Calculated properties

compound & system & method & remark & quadrupole coupling C_Q of ⁶⁷Zn [MHz] & field-gradient asymmetry η \\
\hline
InGaZnO$_4$ with an amorphous structure & Zn atom (neighbours O at 1.97, 2.00 and 2.01 Å; H at 1.72 Å; nearest metal Zn at 2.77 Å; 1.72 Å from the defect) at interstitial H (charge -1; as H on metal; nearest metals Zn at 1.7 Å, Zn at 1.8 Å, Ga at 3.0 Å, Ga at 3.0 Å and Zn at 3.2 Å) & DFT (r2SCAN) & such values missed their lab check; a learned potential made the glass; usually not the lowest form at this charge & 31.3 & 0.34 \\